First-principles data

Q: What does HSE06 give for SrCaB4C4 [P4/nbm, no. 125]?
A: The formation energy from the elements is -0.35 eV atom⁻¹.

Q: What does r2SCAN+rVV10 give for PtTe2O6F2 [P-3]?
A: The formation energy from the elements is -0.96 eV atom⁻¹.

Q: What does rev-vdW-DF2 give for In4Ge4Te3S [Pm]?
A: The formation energy from the elements is -0.21 eV atom⁻¹.

Task: estimate the LDA result for Ti4GaC2Se [P-6m2] (remark: doubtful: it includes the strain energy of another functional's geometry).
Answer: formation energy from the elements -1.00 eV atom⁻¹